DFT results

Crystal & Symmetry & Case & Theory & Remark & Result \\
\hline
NaLi2BiI6 & R3 & +3% biaxial strain in the (0001) plane, other dimensions held & r²SCAN & - & average nearest-neighbour interatomic distance 3.044 angstrom; minimum first-shell coordination distance d$_{min}$ of I 2.961 angstrom; longest I bond length in the first coordination shell 3.356 angstrom \\
Ta$_2$Ni$_2$Sn & Cmmm & at the lattice parameters of Zr$_2$Ni$_2$Sn & r²SCAN & - & average nearest-neighbour interatomic distance 2.530 angstrom; average distance from the Ta site to its 6 nearest neighbors 2.652 angstrom \\
TaNb$_2$Mo$_5$ & I4/mmm & at the lattice parameters of TaW$_2$Mo$_5$ & r²SCAN & - & average nearest-neighbour interatomic distance 2.746 angstrom; average distance from the Nb site to its 8 nearest neighbors 2.746 angstrom \\
Ge$_3$STe$_5$ & P3m1 & at the lattice parameters of Zr$_3$STe$_5$ & r²SCAN+rVV10 & - & average nearest-neighbour interatomic distance 2.785 angstrom; d$_{avg}$ (Ge site to first-shell neighbours) 2.796 angstrom \\
ordered AlP$_{0.5}$As$_{0.25}$Sb$_{0.25}$ & Amm2 & +1.5% biaxial strain parallel to (001), zero out-of-plane strain & r²SCAN & - & average nearest-neighbour interatomic distance 2.454 angstrom; minimum first-shell coordination distance d$_{min}$ of P 2.402 angstrom; longest P bond length in the first coordination shell 2.472 angstrom \\
Zr$_4$Mo & C2/m & at the lattice parameters of Ta$_4$Mo & r²SCAN & - & average nearest-neighbour interatomic distance 2.713 angstrom; average distance from the Zr site to its 14 nearest neighbors 3.034 angstrom \\
ordered Sn$_{0.5}$Si$_{0.5}$P & I$\bar{4}$2d & at the lattice parameters of ZnSiP$_2$ & r²SCAN & - & average nearest-neighbour interatomic distance 2.230 angstrom; average distance from the Sn site to its 4 nearest neighbors 2.509 angstrom \\
A15 V$_3$Au & Pm$\bar{3}$n & +2.4% biaxial strain parallel to (001), zero out-of-plane strain & r²SCAN & - & average nearest-neighbour interatomic distance 2.506 angstrom; minimum first-shell coordination distance d$_{min}$ of V 2.420 angstrom; longest V bond length in the first coordination shell 3.032 angstrom \\
WRh4 & I4/m & on the lattice of CrRh4 & r²SCAN & - & average nearest-neighbour interatomic distance 2.654 angstrom; average distance from the W site to its 12 nearest neighbors 2.675 angstrom \\
Zn$_{2}$HgBeMg$_{2}$Te$_{6}$ & C2 & +2.25% shear strain between [100] and [010] & r²SCAN & - & average nearest-neighbour interatomic distance 2.616 angstrom; minimum first-shell coordination distance d$_{min}$ of Te 2.467 angstrom; longest Te bond length in the first coordination shell 2.846 angstrom \\
AlYSn$_2$ & I4/mmm & at the lattice parameters of MgYSn$_2$ & r²SCAN & - & average nearest-neighbour interatomic distance 3.224 angstrom; average distance from the Al site to its 12 nearest neighbors 3.263 angstrom \\
Sr2InO3Cl & P4/nmm & on the lattice of Ba2InO3Cl & r²SCAN & - & average nearest-neighbour interatomic distance 2.350 angstrom; d$_{avg}$ (Sr site to first-shell neighbours) 2.564 angstrom \\
FrRuCl$_2$F$_4$ & P$\bar{1}$ & - & GGA-PBEsol & not the ground state & average nearest-neighbour interatomic distance 2.140 angstrom; a 6.007 angstrom; unit-cell edge length c 6.324 angstrom; average distance between each F atom and its closest neighbour 1.881 angstrom; average distance between each Cl atom and its closest neighbour 2.270 angstrom \\
Pd$_7$Li & Fm$\bar{3}$m & at the lattice parameters of Pd$_7$Ni & r²SCAN & - & average nearest-neighbour interatomic distance 2.739 angstrom; average distance from the Li site to its 12 nearest neighbors 2.739 angstrom \\
Ba$_3$PtO$_4$ & I4/mmm & +1% biaxial strain parallel to (001), zero out-of-plane strain & r²SCAN & - & average nearest-neighbour interatomic distance 2.326 angstrom; minimum first-shell coordination distance d$_{min}$ of Pt 2.057 angstrom; longest Pt bond length in the first coordination shell 2.057 angstrom \\
Nb$_2$B & R$\bar{3}$m & at the lattice parameters of Zr$_2$B & r²SCAN & - & average nearest-neighbour interatomic distance 2.496 angstrom; d$_{avg}$ (Nb site to first-shell neighbours) 2.997 angstrom \\
MgPtPdSn & F-43m & on the lattice of MgPtPdAl & r²SCAN & - & average nearest-neighbour interatomic distance 2.679 angstrom; average distance from the Sn site to its 8 nearest neighbors 2.679 angstrom \\
HfNb$_2$Al & P4/mmm & at the lattice parameters of TaNb$_2$Al & r²SCAN & - & average nearest-neighbour interatomic distance 2.754 angstrom; average distance from the Hf site to its 14 nearest neighbors 3.079 angstrom \\
CsCuSe & Cmcm & uniaxial [100] strain of +2.4%, laterally clamped & r²SCAN & - & average nearest-neighbour interatomic distance 2.738 angstrom; minimum first-shell coordination distance d$_{min}$ of Se 2.270 angstrom; longest Se bond length in the first coordination shell 2.270 angstrom \\
FeRu$_3$Pt$_4$ & I4/mmm & - & GGA-PBEsol & not the ground state & average nearest-neighbour interatomic distance 2.683 angstrom; a 5.366 angstrom; average bond length from Ru to its 12 closest atoms 2.705 angstrom \\
1T-PdSe$_2$ & P$\bar{3}$m1 & under +1.5% shear between [0001] and [1$\bar{1}$00] & r²SCAN & - & average nearest-neighbour interatomic distance 2.527 angstrom; minimum first-shell coordination distance d$_{min}$ of Pd 2.527 angstrom; longest Pd bond length in the first coordination shell 2.528 angstrom \\
ScCoFeGe$_2$ & I$\bar{4}$m2 & -2.25% biaxial strain parallel to (001), zero out-of-plane strain & r²SCAN & - & average nearest-neighbour interatomic distance 2.393 angstrom; minimum first-shell coordination distance d$_{min}$ of Co 2.255 angstrom; longest Co bond length in the first coordination shell 2.255 angstrom \\
ordered Mg$_{0.5}$Zn$_{0.5}$Se & Pmn2$_1$ & at the lattice parameters of MgCdSe$_2$ & HSE & - & average nearest-neighbour interatomic distance 2.550 angstrom; average distance from the Zn site to its 4 nearest neighbors 2.557 angstrom \\
Ti$_2$VSi$_3$ & Amm2 & +1.6% biaxial strain parallel to (100), zero out-of-plane strain & r²SCAN & - & average nearest-neighbour interatomic distance 2.613 angstrom; minimum first-shell coordination distance d$_{min}$ of Ti 2.606 angstrom; longest Ti bond length in the first coordination shell 2.971 angstrom \\
HfO$_2$ & Pca2$_1$ & under +1.2% shear between [100] and [010] & r²SCAN & - & average nearest-neighbour interatomic distance 2.060 angstrom; minimum first-shell coordination distance d$_{min}$ of Hf 2.028 angstrom; longest Hf bond length in the first coordination shell 2.251 angstrom \\
AuGaTe$_2$ & I$\bar{4}$2d & at the lattice parameters of AuInTe$_2$ & r²SCAN & - & average nearest-neighbour interatomic distance 2.772 angstrom; average distance from the Ga site to its 4 nearest neighbors 2.757 angstrom \\
Nb$_2$Ag & I4/mcm & at the lattice parameters of Nb$_2$Pd & r²SCAN & - & average nearest-neighbour interatomic distance 2.584 angstrom; average distance from the Ag site to its 10 nearest neighbors 2.729 angstrom \\
ScTaP$_2$ & P4/mmm & at the lattice parameters of ScZrP$_2$ & r²SCAN & - & average nearest-neighbour interatomic distance 2.647 angstrom; average distance from the Ta site to its 6 nearest neighbors 2.649 angstrom \\
AgPdSn & Pmc2$_1$ & at the lattice parameters of AgInSn & r²SCAN & - & average nearest-neighbour interatomic distance 2.773 angstrom; average distance from the Pd site to its 7 nearest neighbors 2.864 angstrom \\
Rh2Sn3Ge & Fmm2 & on the lattice of Rh2InSn3 & r²SCAN & - & average nearest-neighbour interatomic distance 2.792 angstrom; average distance from the Ge site to its 15 nearest neighbors 3.230 angstrom \\
NaS & P$\bar{1}$ & at the lattice parameters of NaSe & r²SCAN & - & average nearest-neighbour interatomic distance 2.526 angstrom; d$_{avg}$ (S site to first-shell neighbours) 2.156 angstrom \\
W$_4$SiC$_2$P & P$\bar{6}$m2 & at the lattice parameters of Nb$_4$SiC$_2$P & r²SCAN & - & average nearest-neighbour interatomic distance 2.301 angstrom; average distance from the W site to its 3 nearest neighbors 2.181 angstrom \\